Experimentally, bulk SiC (cubic, F-43m) has a smallest direct gap of 6.0 eV (300 K). When a (11$\bar{2}$0)-oriented surface of 2H-SiC (P6$_{3}$mc) (H-terminated 9.2 Å slab) is calculated with PBE, the theoretical smallest direct gap is 2.845 eV. We ran HSE06 on a (110)-oriented film of Mg$_{2}$Si (thickness: approx. 11 Å) and found that its theoretical smallest direct gap is 0.863 eV.